Q: What does r2SCAN+rVV10 give for the etch step (*O)Si(OH)3 + H2O(g) → *OH + Si(OH)4(g) (H2O breaking the last Si-O back bond, with a neighbouring group of the surface as the proton's relay; once the site has reacted with 1 H2O) on α-quartz SiO2(0001) with 9.7 geminal silanols per nm² (1.44 nm² cell)?
A: The length of the new O-H bond in the product (shorter of two) is 0.96 Å and the length of the new O-H bond in the product (longer of two) is 0.98 Å.